Computed values

Crystal & Symmetry & Theory & Result \\
\hline
TbMg$_2$ & #194 & r²SCAN & Tb 5d orbital occupancy per atom 2.5; mean energy of the filled terbium 5d states measured from the Fermi level -1.16 eV \\
C9H14CdKN3O10 & P-1 & r2SCAN+rVV10 & O 2p orbital occupancy per atom 4.8; centre of gravity of the occupied O 2p states with respect to the top of the valence band -2.83 eV; N 2p orbital occupancy per atom 3.8; centre of gravity of the occupied N 2p states with respect to the top of the valence band -5.06 eV; H 1s orbital occupancy per atom 0.6; centre of gravity of the occupied H 1s states with respect to the top of the valence band -5.20 eV \\